Simulation summary

monoclinic Ru3Ca2O8 in C2/m
functional: DFT-HSE06
optical dielectric constant: 5.39
index of refraction (n): 2.32
refractive index anisotropy (Δn): 0.681
reflectivity below the band gap: 0.158
αel: 23.6 Å³ per formula unit